* rhombohedral MnFeTi(PO4)3 (space group R3c): r2SCAN+U manganese phonon band centre 158 cm^-1, iron phonon band centre 264 cm^-1, titanium phonon band centre 332 cm^-1, phosphorus phonon band centre 644 cm^-1, oxygen phonon band centre 506 cm^-1
* rhombohedral Ba3MgRhO6 (space group R-3c): r²SCAN phonon band center 274 cm^-1, first-moment Debye temperature 525 K, largest gap in the phonon spectrum 13 cm^-1, zero-point vibrational energy (ZPVE) 50.9 meV atom⁻¹, isochoric specific heat capacity (298 K) 0.364 J g⁻¹ K⁻¹
* cubic PtIn6Ge2O9 (space group Fm-3m): r²SCAN platinum phonon band centre 137 cm^-1, indium phonon band centre 138 cm^-1, germanium phonon band centre 300 cm^-1, oxygen phonon band centre 425 cm^-1
* HfBeSi (space group P63/mmc): r²SCAN hafnium phonon band centre 131 cm^-1, beryllium phonon band centre 554 cm^-1, silicon phonon band centre 358 cm^-1
* VRh3 (space group Pm-3m): r²SCAN vanadium phonon band centre 188 cm^-1, rhodium phonon band centre 175 cm^-1
* monoclinic silver(I) thiocyanate (space group C2/c): r²SCAN silver phonon band centre 72 cm^-1, carbon phonon band centre 744 cm^-1, nitrogen phonon band centre 541 cm^-1, sulfur phonon band centre 252 cm^-1
* orthorhombic InP4N7 (space group Pmn21): r²SCAN indium phonon band centre 68 cm^-1, phosphorus phonon band centre 573 cm^-1, nitrogen phonon band centre 655 cm^-1
* KPO3NH3 (space group P21/c): r²SCAN potassium phonon band centre 131 cm^-1, phosphorus phonon band centre 611 cm^-1, oxygen phonon band centre 471 cm^-1, nitrogen phonon band centre 681 cm^-1, hydrogen phonon band centre 1743 cm^-1
* monoclinic barium dititanate (space group C2): r²SCAN barium phonon band centre 104 cm^-1, titanium phonon band centre 320 cm^-1, oxygen phonon band centre 417 cm^-1
* tetragonal YBi2Cu2O4Se2 (space group I4/mmm): r2SCAN+rVV10 yttrium phonon band centre 180 cm^-1, bismuth phonon band centre 112 cm^-1, copper phonon band centre 125 cm^-1, oxygen phonon band centre 393 cm^-1, selenium phonon band centre 139 cm^-1
* NdMnO3 (space group Pnma): r2SCAN+U phonon band center 323 cm^-1, first-moment Debye temperature 619 K, largest gap in the phonon spectrum 0 cm^-1, zero-point vibrational energy (ZPVE) 60.1 meV atom⁻¹, isochoric specific heat capacity (298 K) 0.404 J g⁻¹ K⁻¹
* hexagonal Zr5Sn3B (space group P63/mcm): r²SCAN zirconium phonon band centre 163 cm^-1, tin phonon band centre 134 cm^-1, boron phonon band centre 466 cm^-1